Computed values

Fe on Si's site in 3C-SiC (F-43m) (3C polytype, charge -1, spin 5/2, about Td symmetry, nucleus: C with 4 Si at 1.88 to 1.89 Å, 3.61 Å from the atom with the most spin, mean of 12 alike) was studied in r²SCAN on HSE06 geometries, where its net unpaired spin inside the atomic Voronoi polyhedron equals 0.003 electrons. The complex formed by silicon on the hafnium site and silicon on the hafnium site in ferroelectric orthorhombic hafnium(IV) oxide (charge +1, spin 1/2, about C1 symmetry, nucleus: Si with 4 O at 1.64 to 1.67 Å, part of the defect, 2.84 Å from the atom with the most spin) was studied in DFT-HSE06 (remark: a lower, rearranged state exists; the electron may be partly the host's own), where its net unpaired spin inside the atomic Voronoi polyhedron equals -0.004 electrons, its l = 1 component of the spin population in the atom's PAW sphere equals -0.001 electrons and its Nd↑ − Nd↓ in the atom's PAW sphere equals -0.001 electrons. Within PBEsol on HSE06 geometries, tin on the arsenic site in gallium monoarsenide (charge 0, spin 1/2, about C1 symmetry, nucleus: Ga with 3 As at 2.45 to 2.46 Å and 1 Sn at 2.54 Å, 2.54 Å from the atom with the most spin) (remark: probably depends on the cell's size; sensitive to the k-mesh) is found to have a net unpaired spin inside the atomic Voronoi polyhedron of 0.004 electrons. Be on C's site next to Mg on C's site in C (Fd-3m) (charge -1, spin 1/2, about Cs symmetry, nucleus: C with 3 C at 1.49 to 1.50 Å and 1 Mg at 2.01 Å, with the most spin) was studied in r²SCAN on HSE06 geometries, where its net unpaired spin inside the atomic Voronoi polyhedron equals 0.444 electrons. Within DD-PBE0 on HSE06 geometries, manganese on the indium site in indium monophosphide (charge -1, spin 5/2, about Td symmetry, nucleus: In with 4 P at 2.55 to 2.56 Å, 7.22 Å from the atom with the most spin, mean of 12 alike) is found to have a net unpaired spin inside the atomic Voronoi polyhedron of 0.000 electrons. Within DFT-HSE06, tellurium on the oxygen site in alpha-quartz silicon(IV) oxide (charge +1, spin 1/2, about C1 symmetry, nucleus: Te with 2 Si at 2.45 to 2.47 Å, part of the defect and with the most spin) is found to have a net unpaired spin inside the atomic Voronoi polyhedron of 0.771 electrons, a s contribution to the site's PAW-sphere spin magnetisation of 0.011 electrons, a l = 1 component of the spin population in the atom's PAW sphere of 0.628 electrons and a Nd↑ − Nd↓ in the atom's PAW sphere of 0.002 electrons. Manganese on the lanthanum site in A-lanthanum sesquioxide (charge -1, spin 5/2, about C3v symmetry, nucleus: La with 7 O at 2.35 to 2.81 Å, 5.52 Å from the atom with the most spin) was studied in PBEsol on HSE06 geometries, where its net unpaired spin inside the atomic Voronoi polyhedron equals 0.004 electrons. Within r²SCAN on HSE06 geometries, the complex formed by niobium on the zirconium site and an oxygen monovacancy in monoclinic zirconium(IV) oxide (charge +2, spin 1/2, on the O site with 3 Zr at a mean 2.09 Å, about C1 symmetry, nucleus: Nb with 6 O at 1.93 to 2.24 Å, part of the defect and with the most spin) is found to have a net unpaired spin inside the atomic Voronoi polyhedron of 0.643 electrons. C on Si's site next to In on Si's site in diamond cubic Si (Fd-3m) (charge 0, spin 1/2, about Cs symmetry, nucleus: Si with 4 Si at 2.36 Å, 3.78 Å from the atom with the most spin, mean of 2 alike, the lower in isotropic coupling's size of 2 such) was studied in DFT-HSE06 (remark: the cell is far too small for this state), where its net unpaired spin inside the atomic Voronoi polyhedron equals 0.014 electrons and its l = 1 component of the spin population in the atom's PAW sphere equals 0.007 electrons. The complex formed by aluminum on the zirconium site and tungsten on the hafnium site in hafnium zirconate (Pc, monoclinic) (polar orthorhombic phase, Hf and Zr in alternate (001) planes, charge -2, spin 3/2, about C1 symmetry, nucleus: W with 6 O at 2.08 to 2.24 Å, part of the defect and with the most spin) was studied in DD-PBE0 on HSE06 geometries, where its net unpaired spin inside the atomic Voronoi polyhedron equals 2.183 electrons. The complex formed by aluminum on the yttrium site and an oxygen monovacancy in C-type yttrium sesquioxide (charge +1, spin 1/2, on the Y site with 6 O at a mean 2.28 Å, about C1 symmetry, nucleus: Y with 5 O at 2.20 to 2.34 Å, 4.1 Å from the atom with the most spin) was studied in r²SCAN on HSE06 geometries, where its net unpaired spin inside the atomic Voronoi polyhedron equals 0.216 electrons. Co on Si's site in zinc-blende SiGe (F-43m) (an ordered alloy, charge 0, spin 1/2, about C3v symmetry, nucleus: Si with 4 Ge at 2.40 to 2.41 Å, 3.89 Å from the atom with the most spin, mean of 6 alike) was studied in PBEsol on HSE06 geometries (remark: another electronic state than HSE06's; may be spin-contaminated), where its net unpaired spin inside the atomic Voronoi polyhedron equals -0.005 electrons. Within DD-PBE0 on HSE06 geometries, Al on Si's site next to Si on N's site in beta-Si3N4 (P63/m) (charge +1, spin 1/2, on the N site with 3 Si at a mean 1.73 Å, about C1 symmetry, nucleus: Si with 3 N at 1.71 to 1.73 Å and 1 Si at 2.21 Å, 2.21 Å from the atom with the most spin) (remark: this charge is never the stable one) is found to have a net unpaired spin inside the atomic Voronoi polyhedron of 0.031 electrons. Within PBEsol on HSE06 geometries, the complex formed by fluorine on the oxygen site and phosphorus on the silicon site in sinoite (disilicon dinitride oxide) (charge +1, spin 1/2, about C1 symmetry, nucleus: Si with 1 O at 1.61 Å and 3 N at 1.71 to 1.76 Å, 3.07 Å from the atom with the most spin) is found to have a net unpaired spin inside the atomic Voronoi polyhedron of 0.009 electrons. Within DFT-HSE06, the complex formed by fluorine on the oxygen site and an oxygen monovacancy in hafnon (hafnium(IV) silicate) (charge 0, spin 1/2, about Cs symmetry, nucleus: Hf with 7 O at 2.08 to 2.27 Å, 2.98 Å from the atom with the most spin) (remark: this charge is never the stable one) is found to have a net unpaired spin inside the atomic Voronoi polyhedron of 0.061 electrons, a s contribution to the site's PAW-sphere spin magnetisation of 0.002 electrons, a l = 1 component of the spin population in the atom's PAW sphere of 0.001 electrons and a Nd↑ − Nd↓ in the atom's PAW sphere of 0.040 electrons. Technetium on the gallium site in gallium monophosphide (charge -1, spin 1/2, about C3v symmetry, nucleus: Ga with 4 P at 2.37 Å, 3.81 Å from the atom with the most spin, mean of 6 alike) was studied in PBEsol on HSE06 geometries, where its net unpaired spin inside the atomic Voronoi polyhedron equals 0.005 electrons.